Formula; Space group; Method; Result
ZnCrN2; I-42d; DFT-r2SCAN; "Cr atomic magnetic moment μ(Cr) 1.69 Bohr magnetons; N atomic magnetic moment μ(N) -0.08 Bohr magnetons"
MnCoIr6; P4/mmm; DFT-r2SCAN; "Mn atomic magnetic moment μ(Mn) -3.37 Bohr magnetons; Co atomic magnetic moment μ(Co) 2.11 Bohr magnetons"
Ti2VO5; Cmcm; r2SCAN+U; "Ti atomic magnetic moment μ(Ti) 0.25 Bohr magnetons; V atomic magnetic moment μ(V) 1.80 Bohr magnetons"
Sc3Zr; P63/mmc; DFT-r2SCAN; "Sc atomic magnetic moment μ(Sc) 0.20 Bohr magnetons; Zr atomic magnetic moment μ(Zr) 0.49 Bohr magnetons"
Fe5Ni6Rh; Cmmm; DFT-r2SCAN; Rh atomic magnetic moment μ(Rh) 0.83 Bohr magnetons
Pd2Pt3Ag; P-3m1; DFT-r2SCAN; Pd atomic magnetic moment μ(Pd) 0.40 Bohr magnetons
rock salt americium monophosphide; -; DFT-r2SCAN; "Am atomic magnetic moment μ(Am) 5.95 Bohr magnetons; P atomic magnetic moment μ(P) -0.31 Bohr magnetons"
C4H14F4N2O2V; P-1; r2SCAN+rVV10; V atomic magnetic moment μ(V) 0.72 Bohr magnetons
Ag6TaF12; R-3; DFT-r2SCAN; Ag atomic magnetic moment μ(Ag) 0.11 Bohr magnetons
Rb2CuFe(CN)6; I4/mmm; DFT-r2SCAN; Cu atomic magnetic moment μ(Cu) 0.73 Bohr magnetons
Cs2LiNpCl6; Fm-3m; r2SCAN+U; Np atomic magnetic moment μ(Np) 3.69 Bohr magnetons
Ba2CrF6; Cmce; r2SCAN+U; Cr atomic magnetic moment μ(Cr) 3.06 Bohr magnetons